[r²SCAN+U+rVV10] CdMn2SnCl8 (P2/m): formation enthalpy = -1.40 eV atom⁻¹
[r2SCAN] MgTiCo2 (P4/mmm): formation enthalpy = -0.09 eV atom⁻¹
[r2SCAN] BaAuSn (P-6m2): formation enthalpy = -0.78 eV atom⁻¹
[r2SCAN] Ca7Ag2Au2 (Imm2): formation enthalpy = -0.45 eV atom⁻¹
[r²SCAN+rVV10] Ca6P3F (Cmc2_1): formation enthalpy = -1.55 eV atom⁻¹
[r2SCAN] Pd3GaAs (Pmc21): formation enthalpy = -0.45 eV atom⁻¹
[r2SCAN] CoAl6Ge2 (P-62m): formation enthalpy = -0.11 eV atom⁻¹
[r2SCAN] RuRh2Ga3 (P-3m1): formation enthalpy = -0.64 eV atom⁻¹
[r2SCAN] La2MnCu3Ge4 (P-4m2): formation enthalpy = -0.58 eV atom⁻¹
[r2SCAN] Ba8MgIn2 (Immm): formation enthalpy = -0.22 eV atom⁻¹
[r2SCAN] Ba6Pt3Sb (P2_1/m): formation enthalpy = -0.89 eV atom⁻¹
[r2SCAN] NaAu(IO3)4 (P2_1/c): formation enthalpy = -0.44 eV atom⁻¹
[r²SCAN+rVV10] CsAcAu2Sb2 (P-3m1): formation enthalpy = -0.86 eV atom⁻¹
[r2SCAN] ZnIrNbO6 (P4_2nm): formation enthalpy = -1.75 eV atom⁻¹
[r2SCAN] Rb3Ca4F12 (Im-3): formation enthalpy = -3.54 eV atom⁻¹
[r²SCAN+rVV10] C5N5S3Cl (P2_1/c): formation enthalpy = 0.30 eV atom⁻¹